DFT results

Compound & Symmetry & System & Theory & Remark & Result \\
\hline
AbC CbA-stacked ZrSSe/ZrSe$_{2}$ heterobilayer with ZrSSe on top, ordered S-Zr-Se from the bottom & - & bottom-up stacking notation, uppercase anions, strained into a commensurate 1×1 cell & HSE06-D3(BJ) on r2SCAN+rVV10 geometries & not checked against measurements; sensitive to the layer spacing, which this method didn't relax & relative stacking energy (AbC AcB set to zero) 108.10 meV per unit cell \\
a 5-atom Sn cluster on bare RuO2(110) & - & unreacted with the surface & RPBE & the same calculation in r2SCAN+rVV10 missed its lab check; the slab's magnetism may be an artefact & ΔE(upright or heaped − flat-lying) 1.08 eV \\
amorphous oxide of In and Ga in the atomic ratio 3:1 & - & In atom (bonded to 6 O; 3.27 Å from the defect) at an O vacancy holding two H (charge +2; as one H on metal and a hydroxyl; the missing O was bonded to 2 In and 2 Ga; nearest metals Ga at 1.8 Å, In at 2.4 Å, Ga at 2.4 Å, In at 2.4 Å and Ga at 3.4 Å) & r2SCAN & not checked against measurements; a learned potential made the glass; without the cell's charged background, about 0.2 eV higher per unit of positive charge; with the core hole its sign may differ & In 1s binding energy shift without final-state effects, relative to the In average in the defect-free film 0.08 eV; In 1s BE shift (initial state only, same atom, defective minus pristine) 0.15 eV \\
alpha-Al2O3 & R-3c & C on O's site, net spin 1 μB at charge -1 and 0 μB at charge -2, in a metastable form at charge -2 & HISS & such barriers missed their lab check, and real ones can be far lower & classical thermal barrier for electron capture from the 1D configuration-coordinate model, starting charge state -1 0.57 eV; non-radiative electron-capture barrier by Marcus theory, starting from charge state -1 0.53 eV \\
single-layer α-In$_{2}$Se$_{3}$-structured AlInTe$_{3}$ with atomic planes Te/Al/Te/In/Te from the bottom up & - & centred-middle-anion AbCaB stacking, both metals sixfold, clamped to the polar lattice, referenced to the polar form with its fourfold metal below & HSE06 on r2SCAN+rVV10 geometries & not checked against measurements & energy relative to the polar phase 380.31 meV per 5-atom cell \\
low-density amorphous InGaZnO$_{4}$ (5.53 g/cm³) & - & O atom (bonded to 2 In and 1 Ga; 3.63 Å from the defect) at interstitial H (charge +1; as a hydroxyl; nearest metals In at 2.7 Å, In at 2.8 Å, In at 3.0 Å, Ga at 3.2 Å and Ga at 3.3 Å) & LAK on r2SCAN geometries & such values missed their lab check; a learned potential made the glass; includes a lasting rearrangement of the glass & ¹⁷O quadrupole coupling constant (C_Q) 4.58 MHz \\
interstitial oxygen at the asymmetric Σ27 grain boundary (1 -4 1)/(-11 -4 5) in body-centred cubic tungsten (35.4° misorientation) & - & site ranked 63 of 88 by stability with a machine-learned interatomic potential (1 = most stable), 0.78 solute atoms/nm² & PBEsol + Landauer transport & the same calculation in r2SCAN missed its lab check on pure metals' clean boundaries & change in specific resistance relative to the clean grain boundary 0.17 fΩ m²; resistance–area product (RA) 1.53 fΩ m²; mean electron reflection probability for incidence from the (1 -4 1) grain 59.4 %; mean electron reflection probability for incidence from the (-11 -4 5) grain 58.6 %; G/A (Landauer) 0.3846 ×10¹⁵ S/m² \\
amorphous In-Ga oxide (In:Ga = 1:5) & - & O atom (bonded to 3 Ga at 1.80 to 2.01 Å), defect-free, quenched sample 5 & HSE06 on r2SCAN geometries & such values missed their lab check; a learned potential made the glass & ¹⁷O quadrupole coupling constant (C_Q) 5.63 MHz \\
decomposition of Al(Me-amd)(CH$_{3}$)* to Al(CH$_{3}$)* + Me-amd* on the Al-terminated (100) face of NiAl & - & Me-amd: N,N'-dimethylacetamidinate & optB88-vdW//rev-vdW-DF2 & the same calculation in rev-vdW-DF2 missed its lab check & activation energy (E$_{a}$) relative to the adsorbed reactant state 0.76 eV \\
gas-phase dissociative ionization e⁻ + Y(vinyl)3 → Y(vinyl)2 + C2H3⁺ + 2 e⁻ & - & - & PBE0-D3(BJ)//ωB97X-D3(BJ) & not checked against measurements & thermochemical threshold E$_{th}$(0 K) 12.06 eV \\
Al/Ru-terminated RuAl(110) with O at the transition state for inward diffusion & - & adsorbed oxygen at 5.3 atoms per nm² (4 per cell), only the most loosely bound atom going subsurface, between its most favorable sites on the surface and at most 2.15 Å below it & rev-vdW-DF2 & - & largest O-induced displacement of a host atom (all O atoms in the cell combined) 0.60 Å; energy needed to deform the host lattice to accommodate all O atoms in the cell 2.31 eV \\
amorphous phase of Ta$_{3}$N$_{5}$ & - & reaction Ta-N + CH3OH → Ta-OCH3 + H-N of one molecule with one Ta-N bond, transition structure for attack on a 1.98 Å bond picked for a low-energy TS, target Ta 5-fold coordinated by N, leaving N 3-fold by Ta at 95° and 159° to the bond & r2SCAN+rVV10 & a learned potential made the glass; other bonds change too; the attacked bond doesn't fully break & q$_{Bader}$(attacked Ta) 2.53 e; net atomic charge of the leaving N from Bader analysis -1.60 e; AIM charge on the oxygen atom from the reactant molecule -1.21 e; transferred-H Bader charge 0.55 e \\
beta-Ga2O3 & C2/m & C on O's site next to C on O's site, charge +1, spin 1/2, on the O site with 3 Ga at a mean 1.91 Å and the O site with 3 Ga at a mean 1.91 Å, about Ci symmetry, nucleus: C with 1 C at 1.30 Å and 2 Ga at 1.97 to 2.13 Å, part of the defect and with the most spin, mean of 2 alike & r2SCAN on HSE06 geometries & in a test radical the isotropic part was over 25% off the all-electron value & carbon-13 contact hyperfine coupling 11.0 MHz; axial component b of the carbon-13 hyperfine tensor (A∥ = a + 2b) 23.8 MHz \\
monoclinic ZrO$_{2}$ & No. 14 & Nb-on-Zr substitution next to a Sc-on-Zr substitution, charge -1, spin 1/2, about C1 symmetry, nucleus: Sc with 7 O at 2.07 to 2.32 Å, part of the defect, 3.87 Å from the atom with the most spin & HSE06 & - & N↑ − N↓ in the atom's Voronoi cell 0.004 electrons; atomic d spin population ρ$_{d}$ (PAW sphere) 0.004 electrons \\
α-cristobalite SiO2(101) with 4.9 single silanols per nm² & - & band of the bend of OH bonded to Si (the lower in wavenumber of 2 such; one mode per cell) at the reacting site after the step O-HfCl3* + iPrOH → O-HfCl2(OiPr)* + HCl (earlier: HfCl4 binds at O-H and loses Cl as HCl), 1.6 nm² cell & rev-vdW-DF2 & not checked against measurements; the product may have lower forms & IR intensity per cell with the field normal to the surface 86 km/mol \\
gas-phase ion-pair formation e⁻ + CoFCl(tmeda) → CoCl(tmeda)⁺ + F⁻ + e⁻ & - & tmeda: tetramethylethylenediamine & ωB97M-V//ωB97X-D3(BJ) & not checked against measurements & thermochemical threshold E$_{th}$(0 K) 7.31 eV \\